[DFT-HSE06] CdI2-type magnesium diiodide: calculated electronic band gap = 4.46 eV
[our DFT code (PBEsol)] SiO2: α-quartz with 1 B and 2 N added, and 1 O and 1 Si removed, structure 75ec88: energy difference ΔE with respect to the starting configuration = -1.68 eV
[r2SCAN+rVV10] LaTa3B2 in P6/mmm, (11-20) surface: surface energy = 2.42 J/m²
[our DFT code (PBEsol)] Si: the Si(001) surface with 1 P and 1 H added, and 3 Si removed, structure 7f6780: energy difference ΔE with respect to the starting configuration = -0.41 eV
[VASP (HSE06, coarse mesh)] GaSb structure under an imposed strain of +1.4%: log10 of the direct electron Auger coefficient Cn = -28.55 cm⁶/s, log10 of the direct hhe Auger coefficient = -28.43 cm⁶/s, height of the lowest side valley (X or L) = 0.264 eV
[BEEF-vdW against the same mixture] Li2BaI4 in P4/nbm, compare: mixture: formation energy from competing phases (BEEF-vdW) = -9 meV atom⁻¹
[DFT-HSE06] RaAuSb in P63/mmc: calculated electronic band gap = 0.00 eV
[VASP (PBEsol with hybrid band edges)] ZnTe grown in a hydrogen ambient (10^0 bar, 930 °C, anion share 0.6) with P at a doping level of 10^17.25 cm⁻³ and given a post-growth anneal at 400 °C (remark: in holes, at the solubility limit): log₁₀ of the upper limit on doping in cm⁻³ = 18.91
[DFT-r2SCAN] CaScGe2 in Pmmn, (001) surface: work function φ = 2.07 eV
[r2SCAN+rVV10] YSnI in R-3m: formation enthalpy = -1.03 eV per atom
[DFT-r2SCAN] AcOSe in Cmce: mean surface energy of the equilibrium morphology = 0.62 J/m², flatness of the equilibrium crystal shape = 1.4, elongation of the Wulff polyhedron = 1.01, Wulff shape sphericity Ψ = 0.90, formation energy of a 5 nm nanoparticle = -2.708 eV per atom
[our DFT code (PBEsol)] InSe: monolayer InSe with 3 S added and 1 Se removed, structure 0241e6: energy difference ΔE with respect to the starting configuration = 0.00 eV